First-principles data

formula  space group  case  theory  remark  result
monoclinic hafnia  P2_1/c, No. 14  substitutional osmium impurity at the hafnium site (Os_{Hf}), charge -2  DFT (r2SCAN)  such values missed their lab check  initial-state O 1s core-level shift ΔEB with respect to the perfect crystal for the atom at 2.9 Å from the defect centre -1.05 eV; initial-state O 1s core-level shift ΔEB with respect to the perfect crystal for the atom at 3.4 Å from the defect centre -0.33 eV; initial-state O 1s core-level shift ΔEB with respect to the perfect crystal for the atom at 3.6 Å from the defect centre -0.36 eV; initial-state O 1s core-level shift ΔEB with respect to the perfect crystal for the atom at 4.3 Å from the defect centre -0.52 eV
OH on Al/Ru-terminated RuAl(110)  -  -  optB88-vdW//rev-vdW-DF2  the same calculation in rev-vdW-DF2 missed its lab check  formation energy relative to H2O(g) and H2(g) -0.87 eV
sphalerite-type GaN with Mg and Ta occupying 4.17% and 2.08% of the cation sublattice, respectively  -  stress-free, one quasi-random Ga45Mg2TaN48 cell  DFT (LDA)  not checked against measurements  total energy relative to the wurtzite structure 22.3 meV per formula unit
clean AlN(10-10) surface  -  ordered monolayer of the sulfonic acid C6H6O3S (R-SO3H → RSO3* + H*, R = phenyl, H* on a surface anion), 2.59 molecules per nm², 2 per cell  rev-vdW-DF2  not checked against measurements  ΔE_rxn per molecule (vs uncoated surface + gas, negative if favourable) -5.11 eV; reaction energy per unit area relative to the uncoated surface and gas-phase molecules (negative = favorable) -13.2 eV/nm²
an O vacancy with added NH near the interface of amorphous HfO2 on amorphous In2O3  -  1.3 Å into the amorphous In2O3 from interface 1  DFT (r2SCAN)  one site in one model; a nearby site is lower; a lower state of another sort isn't counted; a lower structure may be missing; the passivant doesn't stay bonded at the defect; the defect moves or rebonds away from this site; includes a wider rearrangement of the stack; an unsure charge correction; its depth differs with its charge; not checked against measurements  ΔE_pass vs. gas-phase N2 and H2 molecules, negative if exothermic, EF at the mid-gap of a-In2O3 -0.87 eV; passivation reaction energy (negative if exothermic) from NH3, releasing H2, Fermi level at mid-gap of amorphous In2O3 0.12 eV
second intermediate in the aqueous cleavage of the Si-Si bond of SiF3-Si(SiH3)2GeH3 (a cluster model of SiGe) by F⁻  -  3 further explicit waters, etchant at 1 mol/L, associative path; at this point: adduct  ωB97M-V/SMD//B3LYP-D4  -  Wiberg bond index of the Si–Si bond to the leaving group 0.74; IAO partial charge of the central Si 1.75 e; IAO partial charge of the leaving silicon atom -0.25 e; Wiberg bond index (WBI) for the new Si-O bond 0.35
Ge(111), with one H on each top Ge atom, after adsorbing 6.4 H per nm²  -  removal of one surface atom as GeH3(g), 1.25 nm² cell  HSE06//r²SCAN+rVV10  not checked against measurements; a rebuilt layer, which a real surface needn't reach; an upper bound  E_rem, lowest value among the sites found, any ligands sourced from the surface 3.08 eV
SiH3CH3 at Si-terminated MoSi2(112) (tetragonal polymorph) precovered by 2.4 (CH3)3CN per nm²  -  1.65 nm² cell  optB88-vdW//rev-vdW-DF2  the same calculation in rev-vdW-DF2 missed its lab check on clean surfaces; the clean surface's cell may differ in width  ΔE_ads relative to the clean surface (positive = weaker adsorption) -0.03 eV
AlH(CH3) on Al-terminated Al3Ti(110) with a preadsorbed N(CH3)2 density of 3.6 × 10¹⁴ cm⁻²  -  1.4 nm² cell  rev-vdW-DF2  the layer rearranges into a higher form than its reference, and a lower one may exist  Bader net charge Q_ads 0.07 e; work-function difference between the surface with and without the adsorbate 0.02 eV; top harmonic vibrational frequency of the adsorbed species 2986 cm^-1
pristine (111) facet of Ir  -  ordered monolayer of the thiol C6H6S (R-SH → RS* + ½ H2, R = phenyl), 5.24 molecules per nm², 2 per cell  BEEF-vdW on rev-vdW-DF2 geometries  this kind of calculation missed its lab check; such changes were mostly too negative  work function change upon coating -2.44 eV
amorphous In-Ga-Zn oxide (In:Ga:Zn = 1:1:2)  -  O atom (bonded to 1 In, 1 Ga and 2 Zn; 3.94 Å from the defect) at interstitial H (charge -1; as a hydroxyl; nearest metals Zn at 2.5 Å, Zn at 2.6 Å, Ga at 2.7 Å, In at 2.9 Å and Zn at 3.0 Å)  LAK on r²SCAN geometries  such values missed their lab check; a learned potential made the glass; metals trap two of the electrons, and in HSE06 such forms are almost never as stable as charge +1; includes a lasting rearrangement of the glass  electric quadrupole coupling constant C_Q of the O-17 nucleus 2.96 MHz
HfSiO4  I41/amd  F on O's site next to P on Si's site, charge -1, spin 1/2, about C1 symmetry, nucleus: Si with 4 O at 1.66 to 1.74 Å and 1 P at 2.45 Å, 2.45 Å from the atom with the most spin  DD-PBE0 on HSE06 geometries  this charge is never the stable one  integrated spin magnetization in the atom's Voronoi volume 0.034 electrons
pre-reactive complex for the protonolysis reaction TaF5 + CH3CH2OH → Ta(CH3CH2O)F4 + HF in the gas phase  -  singlet  ωB97X-D3(BJ)  -  r(Ta–F) of the scissile bond 1.89 angstrom; Mayer bond order (MBO) of the Ta–F bond cleaved during the reaction 0.97; r(H–O) of the scissile bond 0.97 angstrom; Mayer bond order (MBO) of the H–O bond cleaved during the reaction 0.94; distance between the Ta and O atoms that become bonded in the reaction 2.23 angstrom; Mayer bond index of the Ta-O bond that the reaction creates 0.38
ordered In0.5Al0.5P  P-4m2, No. 115  interstitial silver (Ag_{i})  DD-RSH-CAM  a lower state may be missing; a charge may not be stable; a further charge may be stable; this method missed its lab check  highest thermodynamically stable charge state 1 e; lowest thermodynamically stable charge state -1 e
cuprite copper(I) oxide  -  substitutional nitrogen impurity at the oxygen site (N_{O}), net spin 2 μB at charge +1 and 1 μB at charge 0  HISS  such barriers missed their lab check, and real ones can be far lower  classical thermal barrier for hole capture from the 1D configuration-coordinate model, starting charge state 0 0.01 eV; ΔEb for h⁺ capture (Marcus), initial charge state 0 0.01 eV
amorphous InZnO_x (In/Zn = 1/1)  -  Zn atom (bonded to 4 O; 3.39 Å from the defect) at an O vacancy (charge 0; the missing O was bonded to 1 In and 2 Zn; nearest metals Zn at 1.7 Å, In at 1.8 Å, Zn at 2.3 Å, Zn at 3.4 Å and Zn at 3.5 Å)  LAK on r²SCAN geometries  such values missed their lab check; a learned potential made the glass; the structure isn't a minimum in HSE06  zinc-67 quadrupolar coupling C_Q -29.3 MHz
amorphous-phase In2O3  -  one H2 molecule, at one cell's lowest site, centred 2.14 Å from the nearest atom of the undisturbed glass, closest contact H to O 1.98 Å  rev-vdW-DF2 on r²SCAN+rVV10 geometries  not checked against measurements; a learned potential made the glass; for the intact gas, which may also react with the glass  gas insertion energy E_ins (w.r.t. the free gas, negative for binding) 0.64 eV
amorphous InGaO_x (In/Ga = 2/1)  -  O atom (bonded to 3 In and 1 Ga; to 3 In without the defect; 3.81 Å from the defect) at an O vacancy (charge +2; the missing O was bonded to 3 In and 1 Ga; nearest metals In at 2.4 Å, Ga at 2.5 Å, In at 2.5 Å, In at 2.6 Å and Ga at 3.3 Å)  DFT (r2SCAN)  such values missed their lab check; a learned potential made the glass; includes a lasting rearrangement of the glass  electric quadrupole coupling constant C_Q of the O-17 nucleus 3.79 MHz; ηQ 0.77
ruthenium metal  P6_3/mmc, No. 194  Si_Ru-O_i pair, 96-site supercell  RPBE on rescaled r²SCAN geometries  not checked against measurements; only an order of magnitude, with no vibrational entropy  log₁₀ Keq for the pairing reaction X + Y ⇌ XY at 100 °C (dilute limit, concentrations normalized per host atom) 16.9; log₁₀ Keq for the pairing reaction X + Y ⇌ XY at 400 °C (dilute limit, concentrations normalized per host atom) 9.4
splitting of surface-bound SiH3Cl into adsorbed SiH2Cl and one hydrogen adatom on the silicon-terminated (110) face of Mo3Si precovered with 8.9 chlorine atoms per square nanometer  -  1.35 nm² cell  harmonic transition-state theory on rev-vdW-DF2  this method missed its lab check on clean surfaces' barriers; the saddle has no imaginary mode on a rigid slab; the layer rearranges into a higher form than its reference, and a lower one may exist; DFT didn't follow the whole path  log₁₀ of the forward rate constant kf (s⁻¹) at 200 °C -1.3; log₁₀ of the forward rate constant kf (s⁻¹) at 300 °C 0.7; log₁₀ of the forward rate constant kf (s⁻¹) at 400 °C 2.1; log10(k_rev/s⁻¹) at 300 °C, per site at unit coverages 8.9; log10 of the reactive sticking coefficient at 300 °C, neglecting site blocking by the layer -12.3
the reaction Si2H6* → SiH3SiH2* + H* on Si-terminated tetragonal WSi2(112) precovered with 14.5 Si per nm²  -  1.24 nm² cell  harmonic transition-state theory on optB88-vdW//rev-vdW-DF2  the same calculation in rev-vdW-DF2 missed its lab check on clean surfaces' barriers; the surface itself rearranges; the layer rearranges into a lower form than its reference; an adsorbed state may be short-lived; the search may have missed a lower arrangement of the layer  log₁₀ of the forward rate constant kf (s⁻¹) at 200 °C 8.1; log₁₀ of the forward rate constant kf (s⁻¹) at 300 °C 8.7; log₁₀ of the forward rate constant kf (s⁻¹) at 400 °C 9.1
reaction [Zr(C3H2O4)2(H2O)4](aq) ⇌ [Zr(C3H2O4)2(OH)(H2O)2]⁻(aq) + H2O + H⁺(aq)  -  ligand, in any protonation state: malonate  ωB97M-V/SMD//B3LYP-D4 with no outer waters and a literature proton hydration energy  this method missed its lab check; the method's mean absolute error on like measurements is 4.1 log units  acidity constant pK_a at 25 °C -2.4; standard reaction Gibbs energy at 25 °C -13.5 kJ mol⁻¹
F_N defect near the interface of SiO2 with the polar faces of GaN  -  3.2 Å into the GaN from interface 1, the Ga face, (0001), of GaN against SiO2  HISS  one site in one model; shallow levels aren't counted  stable charge state at the VBM of GaN 2 e; q(EF = E_CBM), GaN 0.00 e
Si-O bond breaking by HF(aq) in SiO2 modeled as a Si(OH)F2-OSiH3 cluster  -  6 further explicit waters, etchant at 1 mol/L, associative path  r²SCAN-D4/SMD//B3LYP-D4  this method missed its lab check  reactant-complex free energy at 25 °C, referenced to the free reactants 11.4 kJ mol⁻¹; relative Gibbs energy of TS1 (Si-F formation, 25 °C, separated reactants taken as zero) 25.4 kJ mol⁻¹; Gibbs free energy of the first intermediate (adduct) relative to the separated reactants at 25 °C -4.4 kJ mol⁻¹; free energy of intermediate 2 (an adduct) with respect to the isolated reactants at 25 °C 24.6 kJ mol⁻¹; Gibbs free energy change from the isolated reactants to transition state 3 (silicon–oxygen bond scission) at 25 °C 34.3 kJ mol⁻¹; ΔG(separated reactants → product complex) at 25 °C 12.7 kJ mol⁻¹